HSE06 gives Ag$_2$AuSn (100) in I$\bar{4}$m2, no. 119 (8.6 Å thick film) a density of states within about 0.2 eV of the Fermi energy of 0.310 states/eV per atom.
r²SCAN+SOC predicts that an Ag substitutional on Pd in Ir$_2$PdZn$_4$ in I4/mmm, no. 139 (substitution level 1/4) has a density of states within about 0.4 eV of the Fermi energy of 0.279 states/eV per atom.
r2SCAN predicts that the (010) surface of Y2Ni2Sn in Immm (8.3 Å film) has a density of states within about 0.2 eV of the Fermi energy of 0.814 states/eV per atom.
PBEsol predicts that HfNb$_2$Sn (010) in P2$_1$/m, no. 11 (5.4 Å thick film) has a surface formation energy of 2.12 J/m².
HSE06 predicts that the neutral B vacancy in BCeNi$_4$ in P6/mmm, no. 191 (periodic cell with 36 atoms) has a density of states within about 0.4 eV of the Fermi energy of 0.505 states/eV per atom.
PBEsol gives a neutral Zn-on-As antisite defect (7-fold site) in As$_3$CaSrZn$_2$ in P$\bar{1}$, no. 2 (28-atom supercell, elemental reference states) a ΔE$_f$ of 2.26 eV.
PBEsol gives Fe$_2$HfNi$_3$ in Imm2, no. 44 a bulk modulus K of 199 GPa.
r²SCAN+rVV10 gives an Al substitutional on Ga (site 2 of 3) in Fe$_6$Ga$_6$Sc in C2/m, no. 12 (substitution level 1/12) a density of states within about 0.4 eV of the Fermi energy of 0.466 states/eV per atom, a spin polarisation in the vicinity of the Fermi level of 0.23 %, a total spin moment m$_s$ of the cell of 25.68 μB and a max. atomic spin moment m$_s$ of 2.446 μB.
HSE06 gives a B substitutional on Se (site 1 of 2) in As$_3$PSc$_8$Se$_4$ in R$\bar{3}$m, no. 166 (substitution level 1/8) a density of states within about 0.4 eV of the Fermi energy of 0.245 states/eV per atom.
HSE06 gives a slab model of the (10$\bar{1}$0) surface of AlLa$_3$Pd$_6$Zn$_2$ (thickness ≈ 10 Å, indices referred to the ordered cell) a density of states within about 0.2 eV of the Fermi energy of 0.432 states/eV per atom.
r2SCAN predicts that Nb substituting for Zr in Hf3ZrC2S2 in P3m1 (1 in 4) has an a-axis lattice constant of 3.381 Å, a unit-cell edge length c of 11.99 Å, an average distance from the dopant site to its 3 nearest neighbors of 2.264 Å and a lattice volume change on a per-atom basis of -0.762 %.
HSE06 predicts that a Bi substitutional on Sb in famatinite Cu$_3$S$_4$Sb in I$\bar{4}$2m, no. 121 (substitution level 1/4) has a substitution energy E$_{sub}$ of 0.76 eV.